When NaLi10Ca4NbSi4S20 in I-42m is calculated with r2SCAN+rVV10, the compression modulus is 43 GPa.

When CsNb5W4Si18N36 in P-6 is calculated with DFT-r2SCAN, the compression modulus is 73 GPa.

When TiSnVO6 in P4_2nm is calculated with r2SCAN+U, the compression modulus is 213 GPa.

When IrInP6 in Pn-3 is calculated with DFT-r2SCAN, the compression modulus is 121 GPa.

We ran DFT-r2SCAN on NaLi3Mg4Sb4O16 in I-42d and found that its compression modulus is 103 GPa.

When Y(BF4)3 in P6_3/m is calculated with DFT-r2SCAN, the compression modulus is 29 GPa.

When NaY2S3 in Immm is calculated with DFT-r2SCAN, the compression modulus is 73 GPa.

When HfZnAs2 in I-42d is calculated with r2SCAN+rVV10, the compression modulus is 70 GPa.

When cubic K2SiF6 is calculated with DFT-r2SCAN, the compression modulus is 25 GPa.

We ran r2SCAN+rVV10 on CrSn2O4(PO4)2 in P-1 and found that its compression modulus is 48 GPa.

We ran r2SCAN+U on V9SiO25 in P-1 and found that its compression modulus is 66 GPa.

When Mg2HfTi2CN4 in Immm is calculated with DFT-r2SCAN, the compression modulus is 213 GPa.

We ran r2SCAN+D4 on AlAsSe3 in C2/m and found that its compression modulus is 19 GPa.

When K2BaV2(PO4)4 in C2/m is calculated with r2SCAN+U, the compression modulus is 55 GPa.

When Ca4GeTe2 in I-42d is calculated with r2SCAN+rVV10, the compression modulus is 40 GPa.

When Mg3RuW4O16 in P-1 is calculated with r2SCAN+U, the compression modulus is 162 GPa.

We ran DFT-PBEsol on NiAu2Ga4Ge2 in P-3m1 and found that its compression modulus is 97 GPa.

We ran DFT-r2SCAN on W5Ge3 in I4/mcm and found that its compression modulus is 256 GPa.

Experimentally, Sc2O3 (Ia-3) has a bulk modulus of 154 GPa. We ran DFT-r2SCAN on Sc2O3 in Pbcn and found that its compression modulus is 193 GPa.

When Hf3O in R-3c is calculated with DFT-r2SCAN, the compression modulus is 158 GPa.

We ran DFT-r2SCAN on Li3Ta5V3Fe3Co5Si8 in R3m and found that its compression modulus is 202 GPa.

When CaF2-type NiSi2 is calculated with DFT-PBEsol, the compression modulus is 160 GPa.

We ran DFT-r2SCAN on MgTh2N3 in Immm and found that its compression modulus is 170 GPa.

We ran DFT-r2SCAN on SrCa2Ru2Al2B in P4/mmm and found that its compression modulus is 48 GPa.